DFT results

LuCuAu2Cl6 (lutetium copper gold chloride) in P-1
functional: r2SCAN
crystallographic density D_x: 5.48 g/cm³
E_compound − E_competing phases: 86 meV/atom
cohesive energy: 3.52 eV/atom

LiNb3Ir3Ga3 intermetallic in Imm2
functional: r2SCAN
crystallographic density D_x: 10.72 g/cm³
cohesive energy: 5.66 eV/atom
total density of states (TDOS) at E_F: 1.04 per eV per atom